Calculated properties

* MgScCuTe3 in No. 11: HSE06 calculated E_g^dir 1.127 eV
* V4Si3GeS4 in I-42m: r2SCAN+rVV10 near-Fermi-level density of states (DOS, window half-width ≈ 0.4 eV) 0.549 states/eV per atom
* BaRhIrAl2 in No. 119: r2SCAN bulk resistivity at room temperature 24 μΩ·cm
* Mg2GaAsN4 in No. 31: PBEsol Debye temperature derived from elastic moduli 606.5 K
* AlN in No. 194: HSE06+BSE refractive index at λ = 589 nm from the Bethe–Salpeter equation 2.421 [experiment: AlN (P63mc): refractive index = 2.15 (infrared)]
* AuCuAl2Se4 in I-4, +3.38% shear strain between [100] and [001]: SevenNet-0 (machine-learned potential) (remark: without LO-TO splitting) highest optical phonon frequency at Γ 334 cm⁻¹
* Co3NiF4Br4 in Cm: r2SCAN+rVV10 (remark: doubtful) electron effective mass m* 8.55 mₑ
* Ta2V4C3N3 in P3m1: r2SCAN+SOC ΔH_f -0.8 eV per atom